{"compound": "SnGaSbS4", "space_group": "I-4m2", "method": "DFT (LDA)", "calculated band gap Eg [eV]": 0.00}
{"compound": "ordered W0.5Mo0.5S1.5Te0.5", "space_group": "P3m1", "system": "ε_biax = -1.5% in the (0001) plane", "method": "DFT-HSE06", "calculated band gap Eg [eV]": 0.84}
{"compound": "ordered RbCl0.5Br0.5", "space_group": "P4/mmm", "system": "ε_biax = +1.5% in the (001) plane", "method": "DFT-PBE", "calculated band gap Eg [eV]": 4.04}
{"compound": "AlSb", "space_group": "Cmcm", "system": "uniaxial strain ε = +1.5% along [010]", "expt.": "unstrained AlSb (zincblende, F-43m): band gap = 1.6 eV (0 K)", "method": "revPBE", "calculated band gap Eg [eV]": 0.00}
{"compound": "ScHf2TaO8", "space_group": "I-4", "system": "+2% biaxial strain in the (001) plane", "method": "DFT-HSE06", "calculated band gap Eg [eV]": 5.18}
{"compound": "NbSSe", "system": "two-dimensional structure, uniaxial ΔL/L0 = +1.5% along the in-plane direction orthogonal to a shortest lattice vector", "method": "DFT-r2SCAN", "calculated band gap Eg [eV]": 0.00}
{"compound": "ordered AlP0.25As0.75", "space_group": "Amm2", "system": "ε_biax = +0.75% in the (001) plane", "method": "DFT-HSE06", "calculated band gap Eg [eV]": 2.05}
{"compound": "cubic SrTiO3", "space_group": "Pm-3m", "expt.": "band gap = 3.2 eV (298 K)", "method": "HSE03", "calculated band gap Eg [eV]": 3.10}
{"compound": "Pd6SiGe2", "space_group": "P3", "method": "DFT-PBE", "calculated band gap Eg [eV]": 0.00}
{"compound": "PbSrHfSnO6", "space_group": "Pmmm", "system": "pressurized to 12 GPa", "method": "DFT-PBEsol", "calculated band gap Eg [eV]": 3.41}
{"compound": "ordered Sn0.25Si0.75", "space_group": "P-3m1", "method": "PBE0", "calculated band gap Eg [eV]": 1.16}
{"compound": "Sb2S3", "space_group": "R-3m", "system": "ε_biax = -0.75% in the (0001) plane", "expt.": "unstrained Sb2S3 (orthorhombic, Pnma): band gap = 1.72 eV (298 K, direct)", "method": "DFT-HSE06", "calculated band gap Eg [eV]": 0.59}
{"compound": "Cd2ZnS3", "space_group": "I-4m2", "system": "-3% biaxial strain in the (001) plane", "method": "optB88-vdW", "calculated band gap Eg [eV]": 1.10}
{"compound": "ordered Ca0.5Sr0.5SnO3", "space_group": "P4/mmm", "method": "PBE0", "calculated band gap Eg [eV]": 3.48}
{"compound": "ordered Sn0.1Si0.4Ge0.5", "space_group": "I-4", "system": "uniaxial strain ε = +2% along [100]", "method": "HSE06@PBE", "calculated band gap Eg [eV]": 0.95}
{"compound": "In2B3PSb4", "space_group": "R3m", "method": "DFT-PBE", "calculated band gap Eg [eV]": 0.00}